Simulation summary

Q: What does r2SCAN meta-GGA give for the tetragonal (P42/nmc) phase of HfO2 doped with Yb on 18.8% of cation sites, with 4.69% of the O sites vacant for charge compensation (σ = 0, single SQS configuration, Hf26Yb6O61) (remark: the same calculation in r2SCAN+rVV10 missed its lab check; the tetragonal cell is distorted, and is tetragonal only on average; nearer to cubic than to tetragonal)?
A: The mean static dielectric constant at fixed strain is 28.5, the minimum principal value of the static relative permittivity tensor at fixed strain is 23.8, the intermediate principal low-frequency dielectric constant at constant strain, ionic plus electronic is 28.8 and the ε_max^S (static, largest principal value) is 33.0.

Q: What does r2SCAN meta-GGA give for tetragonal (P42/nmc) ZrO2 with Ba on 6.25% of the cation sites and compensating vacancies on 3.12% of the O sites (clamped to the polar phase's (001) plane at 0% biaxial strain, in its own lowest orientation, one quasi-random Zr30Ba2O62 cell) (remark: the same calculation in r2SCAN+rVV10 missed its lab check; the tetragonal cell is distorted, and is tetragonal only on average; linear only in small fields)?
A: The mean static dielectric constant at fixed strain is 35.6, the mechanically clamped static dielectric constant in the film's thickness direction, with the fourfold axis in that direction is 28.3, the minimum principal value of the static relative permittivity tensor at fixed strain is 28.0, the intermediate principal low-frequency dielectric constant at constant strain, ionic plus electronic is 34.1 and the ε_max^S (static, largest principal value) is 44.9.